DFT results

## KBrCl2 in P6_3/mmc, hexagonal, on the lattice of RbBrCl2
DFT-PBEsol results
remark: without LO-TO splitting
highest phonon wavenumber at q = 0 (without LO–TO splitting): 298 cm⁻¹

## cubic perovskite RbVF3
hybrid DFT (HSE06) results
net magnetic moment μ: 0.0 μ_B/atom